Calculations on GeSi8C [R3m] with r2SCAN+SOC yield a heat of formation of 0.2 eV per atom.